Computed values

CH3CHOH on CO-precovered Ru(0001) (9.8 CO/nm²), periodic surface cell of 1.02 square nanometres
functional: RPBE//rev-vdW-DF2
remark: the same calculation in rev-vdW-DF2 missed its lab check on clean surfaces; includes a transfer of charge that depends on the cell, and is probably overstated
reaction energy to form it from the gases CH4, H2O and H2: 2.36 eV

RuCp2 adsorbed on bare zinc-blende ZnS(110), molecular adsorbate, areal density 0.82 nm⁻²
functional: r2SCAN+rVV10
net Bader charge of the adsorbate: 0.05 e
E_vac(after adsorption) − E_vac(before adsorption): -0.73 eV

interstitial O atom in the vicinity of the a-HfO2/a-In3GaZn2O8 interface, at a depth of 4.3 Å in amorphous In3GaZn2O8 from interface 2, first shell of 2 In + 2 Zn for defect charge +2 and 3 In + 1 Zn for -2
functional: hybrid DFT (HSE06)
remark: one site in one model; the defect moves or rebonds away from this site; this method missed its lab check
isotropic HFCC (17O) of the atom with the largest spin population, charge state +1: -50.5 MHz

a-SiO2 slab carrying 1.4 free OH per nm² of surface, etch step (*O)3Si(OH) + HCl(g) → (*O)2SiCl(OH) + *OH (HCl breaking the Si-O back bond), four-coordinate Si site, Si-O = 1.62/1.63/1.65/1.66 Å in the initial state, 1.66 Å bond dissociates, 1.45 nm² periodic cell
functional: r2SCAN+rVV10
remark: one patch of a glass that a learned potential made; one site of one small amorphous model; the surface is metastable, as it has a lower form
outward supercell dipole with surface-bound products minus that of the starting surface: 0.03 e Å

thermal ALD cycle Ir(CH2CHCH2)(CO)3 / purge / CH3OH / purge for Ir on Ir(111), doses: 10 Pa for 2 s then 100 Pa for 10 s, with 5 s purges
functional: a mean-field microkinetic model on optB88-vdW//rev-vdW-DF2 (worse than guessing on published processes)
remark: this model missed its lab check; the model has no sink for the precursor's carbon, so any that stays limits growth; unlimited, CVD-like growth from an endless supply of gas, with solid C favoured
net Ir loading per cycle at T = 100 °C: 2.9 atoms/nm²
net Ir loading per cycle at T = 300 °C: 14 atoms/nm²
net Ir loading per cycle at T = 400 °C: 1400 atoms/nm²

rupture of the Ti–O linkage of Ti(OSiH3)2(OH)–OSiH3 (a molecular model of titanium silicate) on reaction with H3PO4 in water, 3 extra explicit H2O, [etchant] = 1 M, incoming ligand coordinates to the metal first
functional: ωB97M-V/C-PCM//B3LYP-D4
remark: this method missed its lab check; in ωB97M-V/SMD it lies below a neighboring minimum, so is no barrier from that side; includes the metal's uptake of water; the metal may hold too few waters; forms with a further bridge, which can be much lower, were left out
TS2 free energy referenced to the free reactants (H-transfer step, T = 25 °C): -20.3 kJ/mol

CH3OH* → CH3* + OH* on CO/Rh(211) (CO precoverage = 9.4 nm⁻²), periodic surface cell of 1.07 square nanometres
functional: rev-vdW-DF2
remark: this method missed its lab check on clean surfaces' barriers
forward barrier Ea,fwd, referenced to the adsorbed reactant: 1.96 eV
ETS relative to the gas-phase reactant: 1.20 eV
transition-state energy relative to that on the clean surface, both referenced to the gas phase: 0.65 eV

AlN(0001) with 75% F coverage relative to the top-layer Al sites, C atom (bonded to 3 H and Ga, and to Al of the surface; C-Ga 2.00 Å, C-surface Al 2.13 Å) of intact adsorbed GaMe3, adsorption density 1.00 nm⁻²
functional: PBEsol ΔSCF on r2SCAN+rVV10 geometries
remark: its lab check passed, but had no case like this; the slab has an unscreened polarization field; the slab's own field lowers the top's lines by roughly 0.55 eV against the substrate's; at best metastable, as a reacted form is lower; a bond of the surface opens
C 1s core ionization energy (relative to the vacuum level of the surface with no adsorbate, calibrated using one experimental peak): 290.30 eV

beta-Si3N4 (0001) (clean surface), surface N atom (bonded to 2 Si, and to Mg of the adsorbate; 0.3 Å below the adsorbate-free surface's top heavy atom; one of 2 alike) beside reacted MgCp2 (split into C5H5Mg (on N and Si) and C5H5 (on Si)), adsorption density 0.67 nm⁻²
functional: PBEsol ΔSCF on r2SCAN+rVV10 geometries
remark: its lab check passed, but had no case like this; the surface is metastable, as it has a lower form; other products may be lower
N 1s core ionization energy (relative to the vacuum level of the surface with no adsorbate, calibrated using one experimental peak): 401.75 eV
N 1s relative binding energy (substrate line set to zero): -1.06 eV

reaction Ni(Me-amd)2* → Ni(CH3NC(CH3)NCH2)(Me-amd)* + H* on Al/Ni-terminated NiAl(110) precovered with 1.8 CH3CH(CH2)CH3 per nm², 1.64 nm² cell, Me-amd: N,N'-dimethylacetamidinate
functional: optB88-vdW//rev-vdW-DF2
remark: the same calculation in rev-vdW-DF2 missed its lab check on clean surfaces' barriers
forward barrier Ea,fwd, referenced to the adsorbed reactant: 1.19 eV
ETS relative to the gas-phase reactant: -2.67 eV
transition-state energy relative to that on the clean surface, both referenced to the gas phase: -0.42 eV

cubic diamond (C), C self-interstitial neighboring substitutional Al (C_i–Al_C), charge 0, spin 1/2, about C1 symmetry, nucleus: C with 4 C at 1.50 to 1.56 Å, 2.18 Å from the atom with the most spin
functional: hybrid DFT (HSE06)
principal ¹³C hyperfine coupling constant of smallest magnitude: 41.7 MHz
¹³C hyperfine principal value A2 (intermediate in magnitude): 42.2 MHz
principal ¹³C hyperfine coupling constant of largest magnitude: 54.4 MHz
core spin-polarisation contribution to the ¹³C Fermi contact term: -2.77 MHz

amorphous In-Zn-O with In:Zn = 1:1, In atom (neighbours O at 2.07, 2.11, 2.17 and 2.22 Å; H at 1.88 Å; nearest metal Zn at 3.01 Å; 1.88 Å from the defect) at interstitial H (charge -1; as H on metal; nearest metals In at 1.9 Å, Zn at 2.0 Å, In at 2.2 Å, In at 3.0 Å and In at 3.4 Å)
functional: r2SCAN ΔSCF
remark: not checked against measurements; a learned potential made the glass; usually not the lowest form at this charge; includes a lasting rearrangement of the glass; without the cell's charged background, about 0.2 eV higher per unit of positive charge
ΔEB(In 3d) with respect to the pristine-film In average: 0.02 eV

the reaction SiH2Cl2* → SiHCl2* + H* on Co/Si-terminated CoSi(100) precovered with 1.9 (Cp) per nm², 1.56 nm² cell
functional: RPBE//rev-vdW-DF2
remark: not checked against measurements
ΔEr (each adsorbed species calculated separately): 0.08 eV

monoclinic ZrO2(-111) hydroxylated to 4.5 bridged OH groups/nm², surface Zr atom (bonded to 6 O, and to N of the adsorbate; 1.3 Å below the adsorbate-free surface's top heavy atom) beside intact adsorbed (3-aminopropyl)triethoxysilane, adsorption density 0.75 nm⁻²
functional: PBEsol ΔSCF on r2SCAN+rVV10 geometries
remark: its lab check passed, but had no case like this; a bond of the surface opens; less sure for a transition metal in a compound
Zr 3d5/2 relative binding energy (substrate line set to zero): 0.14 eV

Al(CH3)2 adsorbed on Al-terminated γ-TiAl(110) precovered with 19.0 Ti per nm², periodic surface cell of 1.37 square nanometres
functional: rev-vdW-DF2
remark: the surface itself rearranges; the layer rearranges into a lower form than its reference; an adsorbed state may be short-lived
nearest surface Ti distance from adsorbate Al: 2.64 Å
nearest surface Ti distance from adsorbate C: 2.32 Å
nearest surface Ti distance from adsorbate H: 2.13 Å
longest Al-C bond length in the adsorbate: 2.39 Å
longest C-H bond length in the adsorbate: 1.13 Å

zinc-blende SiC, Y-for-Si substitution (YSi), +1 charge state with 2 unpaired e⁻, excluding scattering by free carriers
functional: HSE06 (partly with r2SCAN force constants) + T-matrix and Boltzmann transport
remark: the same calculation in r2SCAN missed its lab check on dopants that give free carriers; the defect's scattering is probably a little low; leaves out scattering by the defect's spin or reorientation; may not be converged in the phonon mesh; from a small supercell, whose images affect the defect strongly
defect density required to reduce the lattice thermal conductivity by 10% at 300 K: 1.6e+18 cm⁻³
defect density required to reduce the lattice thermal conductivity by 50% at 300 K: 3.4e+19 cm⁻³